Simulation summary

## Cl3 Mo1 N1 (P-1), 2D form, 2-layer
r²SCAN+rVV10 results
electron affinity: 6.1 eV

## Se1 Ta1 Te1 (P3m1), 2D form, 1L nanosheet
r²SCAN+D3(BJ) results
average nearest-neighbor distance ⟨dNN⟩: 2.660 Å
vertical distance between the top and bottom atoms: 3.425 Å
a: 3.593 Å

## Co3 Cu3 S8 (R-3m), neutral antisite Cu on the Co sublattice, supercell of 28 atoms
DFT (PBEsol) results
D(E) averaged from about 0.4 eV below to about 0.4 eV above EF: 0.624 states/eV per atom

## Np1 O1 Se1 (P4/nmm), substitutional S impurity at the Se site, substitution level 1/8
HISS results
cell spin magnetic moment: 24.12 μB
highest spin magnetic moment among all atomic sites: 2.872 μB

## As2 Hf1 Mn1 O8 (I-4m2), neutral As vacancy defect (site 1 of 2), relative to the pure elements, supercell of 36 atoms
HSE06 hybrid DFT results
remark: not the ground state; doubtful: it includes the strain energy of another functional's geometry
E_form: 9.3 eV

## Al1 Cd2 Li1 Se4 (I-4), neutral Se vacancy defect, supercell of 40 atoms
DFT (PBEsol) results
avg. 1NN radial relaxation around the defect (+ outward, − inward): -0.354 Å
largest atomic shift in the host crystal: 0.771 Å

## C1 Rh2 Ru1 Y1 (Cmmm), substitutional Ir impurity at the Rh site, substitution level 1/12
SG4 results
remark: doubtful: it includes the strain energy of another functional's geometry
substitutional energy: 0.3 eV

## Ba2 O4 V1 (001) surface (I4/mmm), film thickness 13.3 Å
r2SCAN meta-GGA results
E_vac − E_VBM: 1.0 eV

## Al1 Ni1 Pt1 (Pnma)
vdW-DF2 results
remark: doubtful: it includes the strain energy of another functional's geometry
E_mix (ref. Ni2Al and Pt2Al, both Pnma): -31.57 meV per atom

## Mo5 Nb1 Pt2 (P-4m2)
r2SCAN meta-GGA results
mean atomic volume: 16 Å3/atom

## Zr10FeSb5 (C2)
r2SCAN meta-GGA results
a: 12.48 Å
unit-cell edge length b: 11.16 Å
lattice parameter c: 5.571 Å

## Zr3C2 (Immm)
r2SCAN meta-GGA results
elastic Debye temperature θD: 554.6 K

## Ge1 Ni2 O4 (Fd-3m), substitutional Al impurity at the Ni site, substitution level 1/8
r2SCAN meta-GGA results
cell spin magnetic moment: 13.04 μB
highest spin magnetic moment among all atomic sites: 1.633 μB

## alpha-Na2UO4
HSE06 hybrid DFT results
calculated bandgap: 3.9 eV

## Ge1 Mn3 Sc2 (10-10) surface (P63/mmc), film thickness 12.7 Å
r2SCAN meta-GGA results
magnetization M: 1.0 μB/atom

## Al2 Co1 Cu1 Ni1 (P3m1), neutral native Co interstitial, supercell of 30 atoms
DFT-LDA results
D(E) averaged from about 0.4 eV below to about 0.4 eV above EF: 0.619 states/eV per atom

## Fe1 Nb3 Zr2 (R-3m)
r2SCAN meta-GGA results
D(E) averaged from about 0.4 eV below to about 0.4 eV above EF: 0.862 states/eV per atom

## Mg1 S4 Se2 Zn5 (P3m1), substitutional I impurity at the Se site (next to 3 Mg and 1 Zn), substitution level 1/6
r2SCAN meta-GGA results
a: 3.929 Å
lattice parameter c: 19.48 Å
average of the 4 shortest interatomic distances from the doping site: 2.844 Å
change in average atomic volume: 2.941 %

## Pt1 Sc3 Si2 Zn3 (10-10) surface (P-62m), film thickness 11.3 Å
HSE06 hybrid DFT results
calculated bandgap: 0.0 eV

## Co1 Fe1 (010) surface (Cmme), film thickness 5.9 Å
DFT (PBEsol) results
specific surface energy: 2.6 J/m2

## Al1 Ba1 Zn2 (11-20) surface (R3m), film thickness 8.7 Å
r²SCAN+D4 results
remark: doubtful: it includes the strain energy of another functional's geometry
specific surface energy: 0.7 J/m2

## Ni3Sn-type Ni3In (10-10) surface, film thickness 13.7 Å
PET-OMat-S (machine-learned potential) results
specific surface energy: 1.3 J/m2

## As3 Bi1 O4 Se3 (Amm2)
SevenNet-l3i5 (machine-learned potential) results
highest Γ-point phonon frequency of the simulation cell: 458.1 cm⁻¹

## Ra2PdO3 (Immm), (001) surface, 13.5 Å film
r2SCAN meta-GGA results
calculated bandgap: 0.3 eV